First-principles data

polar orthorhombic (Pca21) HfO2 with Lu on 6.25% of the cation sites and compensating vacancies on 1.56% of the O sites, (111) film, -2% biaxial strain, one Hf30Lu2O63 SQS, lowest-barrier unconstrained switching path found, 32 f.u.
functional: DFT-r2SCAN
remark: not checked against measurements
ΔEsw (switching barrier): 37.8 meV per formula unit

ordered Hf0.5Zr0.5O2 in Pc, no. 7, hydrogen-tantalum pair (H_i–Ta_Hf), polar orthorhombic phase, Hf and Zr in alternate (001) planes, charge -1, C1 symmetry, local vibrational mode: the highest of 3, mainly a stretch of Ta-H
functional: DFT-r2SCAN
ω_harm: 1659 cm^-1
harmonic LVM frequency ω after D-for-H substitution at the defect: 1182 cm^-1

N vacancy near the interface of SiO2 on Si3N4 (model 2), at a depth of 2.2 Å in amorphous Si3N4 from interface 2, 3-fold coordinated by Si
functional: HISS
remark: one site in one model; the glass itself may hold the carrier; the defect moves or rebonds away from this site; the same calculation in HSE06 missed its lab check
(-1/-3) charge transition level above the VBM of amorphous Si3N4: 4.93 eV

fluorinated monoclinic HfO2(-111), with 18.3 F per nm², then modified (O replaced by 2 F: 2.3 per nm²), recoil ejection of HfF4 from the surface, HfF4 incl. shared ligands, outward surface-normal kick, 3 Hf-F, 2 F-Hf surface bonds, Hf 1.52 Å below the top atom, 1.31 nm² cell, 0 K
functional: RPBE on r2SCAN geometries
remark: not checked against measurements
ΔE for removal of neutral HfF4 to infinity (all atoms frozen): 8.53 eV

Zr at the Σ7 (321)[-111] symmetric tilt grain boundary in fcc Cu, one solute atom per 0.96 nm²
functional: DFT-r2SCAN
remark: only its sign was checked against measurements
Rice-Wang strengthening energy per solute atom (positive = strengthening, negative = embrittling), solute left at its as-cleaved site: 0.81 eV
change in ideal work of separation per area, solute remaining where cleavage leaves it: 0.14 J/m2

MgO in Fm-3m, Cd on Mg's site, charge 0, atom: O with 5 Mg at 2.01 to 2.13 Å and 1 Cd at 2.23 Å, 2.2 Å from the defect
functional: r2SCAN ΔSCF
remark: such values missed their lab check
O 1s core-level binding energy shift from the defect-free crystal: -0.13 eV
O 1s initial-state CLS vs. defect-free bulk: 0.12 eV
final-state contribution to the O 1s core-level shift relative to the perfect crystal: -0.25 eV

hydrogen-terminated germanium (110) with one Ge-H bond per top-layer atom, etch step (*Ge)(*GeH)2GeH + N2O(g) → (*GeH)2GeH-O-*Ge + N2(g) (N2O inserting O into the Ge-Ge back bond), 1.36 nm² surface cell
functional: transition-state theory on rev-vdW-DF2//r2SCAN+rVV10
remark: r2SCAN+rVV10 missed its lab check on barriers
common logarithm of the rate in s⁻¹ per empty site for crossing the barrier from the gas at 1 Torr and 25 °C: -29.2
common logarithm of the rate in s⁻¹ per empty site for crossing the barrier from the gas at 1 Torr and 250 °C: -15.1
common logarithm of the rate in s⁻¹ per empty site for crossing the barrier from the gas at 1 Torr and 600 °C: -7.4
log₁₀ of the surface reaction rate constant k (s⁻¹) from the adsorbed state at 25 °C: -21.9

Nb4N3 in I4/mmm, no. 139, B bound to the Nb vacancy, the lowest of the inequivalent Nb sites, B next to 5 Nb, including the vacancy's formation, B taken from α-rhombohedral B, removed Nb referred to the pure element
functional: RPBE on rescaled r2SCAN geometries
remark: not checked against measurements; a site further from the vacancy may bind it more
solution energy E_sol excluding zero-point energy: 0.55 eV